[r2SCAN with HSE06 band edges] BeSiAsP (I212121), Si vacancy (remark: further charges may be stable): (+2/+1) CTL above the VBM = 0.19 eV, (+2/+1) CTL below the CBM = 1.33 eV, (+1/0) CTL above the VBM = 0.69 eV, (+1/0) CTL below the CBM = 0.84 eV
[HSE06] Na3SmBr6 (R-3), Br-site vacancy (remark: 4f levels left out): (+1/0) CTL above the VBM = 4.53 eV, (+1/0) CTL below the CBM = 1.06 eV, (0/-1) CTL above the VBM = 5.04 eV, (0/-1) CTL below the CBM = 0.55 eV
[HSE06] AlSnSbO6 (P-31c), antisite Al on the Sn sublattice (remark: further charges may be stable): (0/-1) CTL above the VBM = 0.99 eV, (0/-1) CTL below the CBM = 2.58 eV
[r2SCAN with HSE06 band edges] CuCdGaS3 (Cm), S-site F, at (0.51, 0, 0.23), Wyckoff 2a: (+1/0) CTL above the VBM = 1.39 eV, (+1/0) CTL below the CBM = 0.02 eV, (0/-1) CTL above the VBM = 1.40 eV, (0/-1) CTL below the CBM = 0.02 eV
[HSE06] chalcopyrite CuAlTe2, interstitial Cu: (+1/0) CTL above the VBM = 1.47 eV, (+1/0) CTL below the CBM = 0.79 eV, (0/-1) CTL above the VBM = 1.53 eV, (0/-1) CTL below the CBM = 0.73 eV
[r2SCAN with HSE06 band edges] Zr3SiO8 (I-42m), H at an interstitial site: (+1/-1) CTL above the VBM = 4.13 eV, (+1/-1) CTL below the CBM = 1.52 eV
[r2SCAN with HSE06 band edges] chalcopyrite GaAs0.5P0.5 (I-42d), Ga-site Mg: (0/-1) CTL above the VBM = 0.04 eV, (0/-1) CTL below the CBM = 2.02 eV
[r2SCAN with HSE06 band edges] Ca2GeSiN4 (I-4), N vacancy (remark: further charges may be stable): (+3/+2) CTL above the VBM = 0.76 eV, (+3/+2) CTL below the CBM = 4.24 eV, (+2/+1) CTL above the VBM = 0.99 eV, (+2/+1) CTL below the CBM = 4.02 eV, (+1/0) CTL above the VBM = 3.14 eV, (+1/0) CTL below the CBM = 1.87 eV
[DD-RSH-CAM] BaMo3O10 (P21/c), interstitial Mo: (+6/+5) CTL above the VBM = 1.76 eV, (+6/+5) CTL below the CBM = 3.19 eV
[r2SCAN with HSE06 band edges] SrZnO2 (Pnma), H at an interstitial site: (+1/-1) CTL above the VBM = 3.34 eV, (+1/-1) CTL below the CBM = 0.50 eV
[DD-RSH-CAM] MgCuP (Pnma), Ni on Mg's site: (0/-1) CTL above the VBM = 0.23 eV, (0/-1) CTL below the CBM = 0.27 eV
[HSE06] CuIn3P2Te2 (P-4m2), Te-site F: (+1/0) CTL above the VBM = 0.80 eV, (+1/0) CTL below the CBM = 0.00 eV
[r2SCAN] beta-Ga2O3, Ga-site Mg next to Ga-site Be: (0/-1) CTL above the VBM = 0.31 eV, (-1/-2) CTL above the VBM = 0.90 eV
[HSE06] BaZn2Si2O7 (Cmcm), Li on Zn's site (remark: further charges may be stable): (0/-1) CTL above the VBM = 0.70 eV, (0/-1) CTL below the CBM = 4.57 eV
[HSE06] rocksalt BaO (Fm-3m), O-site S: (+2/0) CTL above the VBM = 0.43 eV, (+2/0) CTL below the CBM = 2.90 eV
[HSE06] olivine-type Ca2SiS4, S-site F, on the 8d position, fractional coordinates 0.17, 0.54, 0.27: (+1/-1) CTL above the VBM = 2.94 eV, (+1/-1) CTL below the CBM = 1.31 eV
[r2SCAN with HSE06 band edges] Na2BeB2O5 (C2/c), antisite B on the Be sublattice: (+1/0) CTL above the VBM = 5.18 eV, (+1/0) CTL below the CBM = 1.58 eV
[HSE06] AuAlTe2 (Ibam), Te-site F: (+1/-1) CTL above the VBM = 1.02 eV, (+1/-1) CTL below the CBM = 0.38 eV
[r2SCAN+rVV10 with HSE06 band edges] BiO(IO3) (Pca21), O-site C, at (0.15, 0.7, 0.23), Wyckoff 4a (remark: further charges may be stable): (+2/-1) CTL above the VBM = 2.14 eV, (+2/-1) CTL below the CBM = 1.40 eV, (-1/-2) CTL above the VBM = 2.17 eV, (-1/-2) CTL below the CBM = 1.37 eV
[HSE06] Bi6WO12 (R-3), W-site vanadium: (-1/-2) CTL above the VBM = 1.60 eV, (-1/-2) CTL below the CBM = 1.72 eV
[HSE06] monoclinic Sc2O3, O-site vacancy, on the 4i (0.03, 0, 0.66) site (remark: further charges may be stable): (+2/+1) CTL above the VBM = 3.73 eV, (+2/+1) CTL below the CBM = 1.50 eV, (+1/0) CTL above the VBM = 4.14 eV, (+1/0) CTL below the CBM = 1.09 eV
[r2SCAN with HSE06 band edges] Ba2MgMoO6 (Fm-3m), interstitial H (remark: further charges may be stable): (+1/0) CTL above the VBM = 2.75 eV, (+1/0) CTL below the CBM = 0.70 eV
[HSE06] TbBi2O4Br (P4/mmm), Bi-site Sn (remark: 4f levels left out): (+1/0) CTL above the VBM = 1.20 eV, (+1/0) CTL below the CBM = 1.07 eV, (0/-1) CTL above the VBM = 1.58 eV, (0/-1) CTL below the CBM = 0.69 eV
[r2SCAN with HSE06 band edges] SrVO2(SeO3)F (Pbca), O-site Cl, 8c (0.13, 0.61, 0.39): (+1/0) CTL above the VBM = 3.09 eV, (+1/0) CTL below the CBM = 1.40 eV, (0/-1) CTL above the VBM = 3.51 eV, (0/-1) CTL below the CBM = 0.97 eV
[HSE06] K2MgH4 (I4/mmm), Mg-site Cu (remark: further charges may be stable): (+3/+2) CTL above the VBM = 0.63 eV, (+3/+2) CTL below the CBM = 3.88 eV, (+2/+1) CTL above the VBM = 0.79 eV, (+2/+1) CTL below the CBM = 3.72 eV, (+1/0) CTL above the VBM = 2.44 eV, (+1/0) CTL below the CBM = 2.07 eV
[r2SCAN with HSE06 band edges] BaAlNbO5 (C2/c), antisite Nb on the Al sublattice (remark: further charges may be stable): (+2/+1) CTL above the VBM = 3.71 eV, (+2/+1) CTL below the CBM = 0.77 eV
[HSE06] BaSrTi2O6 (I4mm), O-site vacancy, crystallographic site 4b, atomic coordinates (0, 0.5, 0.01) (remark: further charges may be stable; By its imaginary polar vibration the perfect crystal would distort at 0 K, and these numbers are for the undistorted form): (+2/+1) CTL above the VBM = 3.39 eV, (+2/+1) CTL below the CBM = 0.00 eV, (+1/0) CTL above the VBM = 3.39 eV, (+1/0) CTL below the CBM = 0.00 eV
[r2SCAN with HSE06 band edges] Hg2P2O7·2H2O (P-1), Hg-site In, on the 2i (0.26, 0.64, 0.26) site (remark: further charges may be stable): (+1/0) CTL above the VBM = 3.06 eV, (+1/0) CTL below the CBM = 0.71 eV
[r2SCAN with HSE06 band edges] HfV2O7 (Pa-3), Hf-site Co (remark: further charges may be stable): (+2/+1) CTL above the VBM = 0.61 eV, (+2/+1) CTL below the CBM = 3.53 eV, (+1/0) CTL above the VBM = 0.89 eV, (+1/0) CTL below the CBM = 3.25 eV, (0/-1) CTL above the VBM = 1.67 eV, (0/-1) CTL below the CBM = 2.47 eV
[r2SCAN with HSE06 band edges] Sr4O(SeO3)Se2 (Pm), O-site vacancy, at (0.88, 0, 0.59), Wyckoff 1a (remark: further charges may be stable): (+1/0) CTL above the VBM = 0.48 eV, (+1/0) CTL below the CBM = 2.87 eV, (0/-2) CTL above the VBM = 2.02 eV, (0/-2) CTL below the CBM = 1.33 eV, (-2/-4) CTL above the VBM = 2.16 eV, (-2/-4) CTL below the CBM = 1.19 eV
[HSE06] Ba3Y2O6 (I4/mmm), O-site Cl, on the 4e position, fractional coordinates 0, 0, 0.3 (remark: further charges may be stable): (+1/0) CTL above the VBM = 3.33 eV, (+1/0) CTL below the CBM = 0.65 eV
[HSE06] MgCN2 (P63/mmc), interstitial N: (-2/-3) CTL above the VBM = 3.94 eV, (-2/-3) CTL below the CBM = 1.03 eV